DFT results

Task: estimate the r2SCAN result for tetragonal iron aluminum silicide Fe₃AlSi₂(103) surface (No. 123) (nonmagnetic calculation).
Answer: surface energy σ 2.45 J m-2